{"compound": "Hf4PdCu(110) surface", "space_group": "P4/mmm", "method": "r²SCAN", "workfunction [eV]": 3.90}
{"compound": "GdRhTe", "space_group": "F-43m", "system": "(110) surface", "method": "r²SCAN", "workfunction [eV]": 3.22}
{"compound": "Ti2AlSb3(111) surface", "space_group": "P-4m2", "method": "r²SCAN", "workfunction [eV]": 4.37}
{"compound": "La16Pd15ZnSb32(001) surface", "space_group": "I-42m", "method": "r2SCAN+rVV10", "workfunction [eV]": 4.46}
{"compound": "Sc2AsTe(10-14) surface", "space_group": "R-3m", "method": "r²SCAN", "workfunction [eV]": 3.47}
{"compound": "Y2SnSb(101) surface", "space_group": "Cmcm", "method": "r2SCAN+rVV10", "workfunction [eV]": 3.90}
{"compound": "Pt7CdGe2(116) surface", "space_group": "I4/mmm", "method": "r²SCAN", "workfunction [eV]": 5.16}
{"compound": "ZrVGe", "space_group": "P4/nmm", "system": "(001) surface", "method": "r²SCAN", "workfunction [eV]": 2.77}
{"compound": "Y3SiN2(21-30) surface", "space_group": "P6_3/mmc", "method": "r²SCAN", "workfunction [eV]": 2.46}
{"compound": "Y4Te2Se(01-12) surface", "space_group": "R-3m", "method": "r²SCAN", "workfunction [eV]": 3.69}
{"compound": "CaPd4P3(102) surface", "space_group": "P4/mmm", "method": "r²SCAN", "workfunction [eV]": 4.09}
{"compound": "AlTi2O5(011) surface", "space_group": "Cmcm", "method": "r2SCAN+rVV10", "workfunction [eV]": 3.47}
{"compound": "Mg2OsCu3(01-12) surface", "space_group": "R-3m", "method": "r²SCAN", "workfunction [eV]": 4.13}
{"compound": "Mo6Co7 mu phase(10-14) surface", "method": "r²SCAN", "workfunction [eV]": 4.32}
{"compound": "TiNi6Zn5(601) surface", "space_group": "Cmmm", "system": "NSP calculation", "method": "r²SCAN", "workfunction [eV]": 4.80}
{"compound": "Sr2Pd2Sb(111) surface", "space_group": "C2/c", "method": "r2SCAN+rVV10", "workfunction [eV]": 2.45}